First-principles data

[r²SCAN+rVV10] orthorhombic Cs2Se5Th2 in Cmce: magnitude of the Th quadrupole coupling constant = 536 MHz, highest zero-field quadrupole resonance frequency of the Th nuclei = 158 MHz